Calculated properties

compound & case & method & mean atoms-in-molecules (AIM) charge by Bader partitioning for added Br with Hf coordination number 1 [e] & d(Br-Hf), mean for added Br bonded to 1 Hf [Å] \\
\hline
initially bare m-HfO$_2$($\bar{1}$11) after adsorption of 1.5 HBr/nm² & 1.31 nm² slab cell & r2SCAN+rVV10 & -0.69 & 2.730 \\